Calculated properties

GeHfSi3Zr3 in Pm, monoclinic | PBE | formation energy -0.87 eV/atom
Br3Cl3Ge2K2 in P-4m2, tetragonal | PET-OMAD-S (machine-learned potential) | volume 29.7 Å³/atom
B2FeIr2Mo in Pmn21, orthorhombic, +1% biaxial strain parallel to (010) | PBEsol | magnetic moment 0.34 μB/atom
BaNb3O9Sr2 in P-3m1, trigonal | LDA | density of states within about 0.4 eV of the Fermi level 0.245 states/eV per atom
Al3CuNi2 in Pm, monoclinic, -0.75% biaxial strain parallel to (100) | PBEsol | lattice constant a 4.453 Å | lattice constant b 2.769 Å | lattice constant c 6.105 Å | density 5.781 g/cm³ | mean distance to the nearest neighbour 2.449 Å | shortest distance from Cu to its first shell of neighbours 2.482 Å
8H-ZnS in P63mc, +2% uniaxial strain along [0001] | r2SCAN | energy relative to the unstrained cell 2.935 meV/atom | uniaxial stress, positive in tension 2.575 GPa
HfO4Sn in Cmmm, orthorhombic | LDA | lowest optical phonon at the zone centre (negative if imaginary) 118.0 cm⁻¹
Hf2Se5TeZr in Cm, monoclinic, -3% biaxial strain parallel to (100) | PBE+D3(BJ) | volume 24.3 Å³/atom
Cu2La in P6/mmm, hexagonal, under 1.5 GPa | PBEsol | density of states within about 0.2 eV of the Fermi level 0.593 states/eV per atom | mean Fermi velocity 5.491 10⁵ m/s | Drude plasma energy (mean over directions) 5.331 eV | Drude plasma energy (in the basal plane) 5.744 eV | Drude plasma energy (along c) 4.391 eV | resistivity times mean free path, ρλ (mean over directions) 10.80 10⁻¹⁶ Ω m²
Hf2Ag in I4/mmm, +3% biaxial strain in the (001) plane | AM05 (remark: doubtful: differences from other cells or methods may come from unequal k-meshes, smearings or other settings; without LO-TO splitting) | highest zone-center phonon 160 cm-1
MoO6W in P4/mmm, tetragonal | PET-OMAD-S (machine-learned potential) | volume 13.7 Å³/atom
Ta in Fm-3m, cubic | LDA (remark: doubtful: the cell is unstable against strain in DFT) | elastic constant C11 82.75 GPa | elastic constant C12 273.7 GPa | elastic constant C44 29.09 GPa